Computed values

pristine Cu(110) after an uptake of 1.4 H atoms nm⁻², recoil ejection of CuH from the surface, kick along the outward normal to the group CuH as a whole with ligands that it shared with its neighbours, which has 7 Cu-Cu and 2 H-Cu bonds to the surface and whose Cu lies 0.51 Å below the highest atom, 0.72 nm² cell at 0 K, one trajectory after a recoil of 4.787 eV | r2SCAN molecular dynamics | largest displacement of any substrate atom when the CuH fragment breaks free of the surface 0.22 angstrom
clean TiN(100) surface after addition of 16.8 H/nm², recoil ejection of NH3 from the surface, kick along the outward normal to the group NH3 as a whole, which has 1 N-Ti bond to the surface and whose N lies 0.49 Å below the highest atom, 0.71 nm² cell at 0 K, one trajectory after a recoil of 1.636 eV | r2SCAN molecular dynamics (remark: may be off, as the trajectory didn't conserve energy well) | largest displacement of any substrate atom when the NH3 fragment breaks free of the surface 0.17 angstrom